Crystal, Symmetry, Case, Method, "Rise of the phonon-limited resistivity with temperature at 300 K in r2SCAN, with any correction for spin-orbit coupling [% per K]"
CdInTe2, R-3m, spin-orbit: if heavy, "Ziman's formula (on r2SCAN's electron-phonon coupling, with PBEsol's spin-orbit correction)", 0.341